Rb2WCl6 (Fm-3m) (at 2 GPa) was studied in PBE, where its theoretical band gap E_g equals 0.0 eV.
Within HSE06@PBE, cotunnite-type CaH2 (Pnma) (-0.8% biaxial strain in the (010) plane) is found to have a theoretical band gap E_g of 4.2 eV.
Within PBE, MnNiZn2Te4 (Pmm2) (+2% biaxial strain in the (001) plane, other dimensions held) (remark: doubtful) is found to have a theoretical band gap E_g of 0.0 eV.
chalcopyrite CdSiAs2 was studied in r²SCAN, where its theoretical band gap E_g equals 1.1 eV. Measurements on it find a band gap of 1.6 eV.
PbSnS2 (Pmc2_1) was studied in HSE06@PBE, where its theoretical band gap E_g equals 1.2 eV. When PbSnS2 (Pnma) is measured, the optical gap is 1.05 eV.
In3AlPAs3 (R3m) (+1.5% biaxial strain in the (0001) plane, other dimensions held) was studied in LDA, where its theoretical band gap E_g equals 0.2 eV.
Within HSE06@PBE, Na2Zn2O3 (P4_32_12) (+1% biaxial strain in the (100) plane) is found to have a theoretical band gap E_g of 3.0 eV.
Within PBE, Ti2CN (R-3m) (-2.4% uniaxial strain along [1-100]) is found to have a theoretical band gap E_g of 0.0 eV.
cubic Laves phase MgZn2 (-2% biaxial strain in the (001) plane) was studied in revPBE, where its theoretical band gap E_g equals 0.0 eV. Experimentally, unstrained MgZn2 (P63/mmc) has a band gap of 0 eV (metallic, no gap).
Within GW (G0W0@PBE), InGaAlP3 (Imm2) is found to have a theoretical band gap E_g of 2.1 eV.
Within PBEsol, MnPtAs (F-43m) (spins alternating (111) planes) is found to have a theoretical band gap E_g of 0.0 eV.
Within PBE0, In2PAs (P-4m2) is found to have a theoretical band gap E_g of 1.1 eV.
Within PBE+D3(BJ), a freestanding sheet of BiSbS3 is found to have a theoretical band gap E_g of 0.8 eV.
Cs2FCl (R-3m) (-1.2% biaxial strain in the (0001) plane) was studied in HSE06@PBE, where its theoretical band gap E_g equals 6.3 eV.
Within PBEsol, SiC3 (P-4m2) (+4.5% biaxial strain in the (001) plane) is found to have a theoretical band gap E_g of 1.4 eV.
YSc3AlN5 (R3m) was studied in HSEsol, where its theoretical band gap E_g equals 1.0 eV.